## orthorhombic Cs₂MoO₄
r2SCAN, at 0 K, by one route results
spontaneous polarization: 0 μC/cm2

## TlTaF8 in C2/m
r2SCAN+rVV10 results
ΔHf: -2.86 eV atom⁻¹

## AtCuIn₃₁P₃₁ in Cm
r2SCAN+rVV10 results
modulus of rigidity: 32 GPa
Young's modulus E: 83 GPa

## ordered Ba₀.₇₅Sr₂.₂₅BiIBr₂ in P4/mmm, interstitial hydrogen atom (Hᵢ)
the study of a defect in DD-RSH-CAM (with r2SCAN's lattice and size correction) results
donor level below the CBM (DD-RSH-CAM): 1.45 eV
DD-RSH-CAM acceptor ionisation energy of the defect, measured from the valence band edge: 0.64 eV
depth of the deepest CTL from the closest band edge (DD-RSH-CAM functional): 0.64 eV
DD-RSH-CAM formation energy of H_i⁺ at the VBM referenced to H₂ gas: 0.94 eV

## Ag₂Cl₄HfI₂ in P1̄
r2SCAN+rVV10 results
modulus of rigidity: 9 GPa
Young's modulus E: 22 GPa

## Mg₂Th in Fd3̄m
DFT (r2SCAN) results
density: 5.95 g/cm3
energy relative to the most stable decomposition products: 4 meV/atom
energy of cohesion: 3.12 eV atom⁻¹
Fermi-level density of states: 0.84 per eV per atom

## GeHg₄S₆ in Cc
r2SCAN+rVV10 results
ΔHf: -0.27 eV atom⁻¹

## GaLaMg in P6̄2m, (112̄0) slab
DFT (r2SCAN) results
E_surf: 1.04 J m-2

## CrN₃Pr in C2/c
MS2 results
remark: 4f levels left out
calculated electronic band gap: 1.45 eV

## Zr5In12Sn3 in I4/m
DFT (r2SCAN) results
net spin moment: 0.00 μ_B/atom

## Si₃V₄W in I4/mcm
DFT (r2SCAN) results
bulk modulus: 219 GPa

## Al₃CoO₆ in R3̄, (101̄4) slab, non-spin-polarized
DFT (r2SCAN) results
VBM depth below vacuum: 5.65 eV

## AlFePt₂ in I4/mmm
DFT (r2SCAN) results
ΔHf: -0.69 eV atom⁻¹

## Mo₃TcV₄ in Pmmm, (102) slab
DFT (r2SCAN) results
E_surf: 2.87 J m-2

## AlCsGePd₂ in I4/mmm
r2SCAN+rVV10 results
bulk modulus: 30 GPa

## C₅F₃Sc₈ in P4̄m2
DFT (r2SCAN) results
bulk modulus: 129 GPa

## As₂Na₂OTi₂ in I4/mmm
DFT (r2SCAN) results
cell volume per atom: 18.0 A^3/atom

## Al₂S₅SiTe₂Tl₄ in P1̄
DFT (r2SCAN) results
cell volume per atom: 29.9 A^3/atom

## Rb4Sr2ZrNbO7N in P1
r2SCAN+rVV10 results
bulk modulus: 73 GPa

## Ba₂NbO₆Tl in R3̄
hybrid DFT (HSE06) results
cell volume per atom: 14.8 A^3/atom

## HgSeTeW₇ in P4/nmm
r2SCAN+rVV10 results
density: 15.03 g/cm3
energy relative to the most stable decomposition products: 214 meV/atom
energy of cohesion: 6.38 eV atom⁻¹
Fermi-level density of states: 0.36 per eV per atom

## F₆LuTl in R3̄, (011̄2) slab
DFT (r2SCAN) results
CO adsorption energy with the functional used in this calculation: -0.63 eV

## AsHf₄N₄Te in P2/c, (121) slab
DFT (r2SCAN) results
E_surf: 0.87 J m-2

## Hf6Ag2Hg4N3 in C2/m, (001) surface
DFT (r2SCAN) results
WF: 4.47 eV